Formula & Symmetry & Theory & Crystal density [g/cm^3] & E_hull (compound itself excluded from the hull) [meV/atom] \\
\hline
NaHoCl4 (sodium holmium chloride) & P2/c, No. 13 & r2SCAN+rVV10 & 3.46 & 9 \\